Task: estimate the DFT (r2SCAN) result for the La<sub>Y</sub> defect in trigonal Mg<sub>3</sub>Y<sub>3</sub>Pt<sub>2</sub>Al intermetallic (P31m, No. 157) (1 in 9).
Answer: unit cell dimension a 7.618 Å, lattice constant c 3.984 Å, average bond length at the dopant site (11 nearest neighbors) 3.266 Å and relative change in mean atomic volume 1.173 %